Computed values

compound & space group & method & m$_e$* [mₑ] \\
\hline
CaGa2TeO6 & C2/c & r²SCAN & 1.70 \\
trigonal InScPbCl$_6$ & P312 & r2SCAN+rVV10 & 6.30 \\
monoclinic Sn$_2$ThO$_6$ & C2/m & r²SCAN & 0.42 \\
triclinic C$_{10}$H$_9$NO$_4$ & P-1 & r2SCAN+rVV10 & 11.00 \\
Li8TiO6 & P63cm & r²SCAN & 13.00 \\
monoclinic ScTb$_2$Na$_3$Te$_6$ & C2/m & r2SCAN+rVV10 & 0.54 \\
monoclinic GaSbS$_3$ & P2$_1$/c & r2SCAN+rVV10 & 0.97 \\
hexagonal TiAlLa$_3$S$_7$ & P6$_3$ & r²SCAN & 1.50 \\